DFT results

DFT-PBE run on ordered GaTe0.5Se0.5, 2D sheet finished: computed VBM–CBM gap = 1.3 eV
PET-OMAD-S (machine-learned potential) run on ordered Sn0.5Si0.25Ge0.25 in P2/m, No. 10, 1:1 superlattice finished: volume per atom = 28 Å3/atom
DFT (LDA) run on FeLi2O2 in P-3m1, No. 164 finished: near-Fermi-level density of states (DOS, window half-width ≈ 0.4 eV) = 0.341 states/eV per atom, spin polarization near the Fermi level = -99.97 %, highest spin moment of any atom = 3.380 μ_B
PET-OMat-S (machine-learned potential) run on VMgAsP in P-6m2, No. 187, 2:2 superlattice finished: bulk modulus K = 88 GPa